Computed values

crystal & symmetry & functional & result \\
\hline
MgZnTi$_2$O$_6$ & C2/c & HSE06 & theoretical direct gap E$_g$,dir 5.335 eV \\
CdHfSi$_2$O$_7$ & C2 & HSE06@PBE & theoretical E$_g$ 5.46 eV \\
SiZr$_2$SnO$_8$ & Amm2 & PBEsol & average volume per atom 10.8 Å³/atom \\
Cd$_2$YNbO$_6$ & Fm$\bar{3}$m & SevenNet-l3i5 (machine-learned potential) & average volume per atom 14.7 Å³/atom \\